Calculated properties

At the r²SCAN+rVV10 level, a top Ca atom (originally bonded to 5 O) carrying 2 tfac (the surface has 2 H on its O atoms; tfac = trifluoroacetylacetonate) on clean CaO(100) (in-plane supercell area: 1.37 nm2) shows a Bader partial charge on the calcium atom of 1.57 e, a total Bader charge of the ligands of -1.81 e, a displacement of the Ca atom toward the vacuum of 0.17 Å, a shortest Ca-surface bond distance, d_min of 2.29 Å and a N_b(Ca–surface), remaining of 5.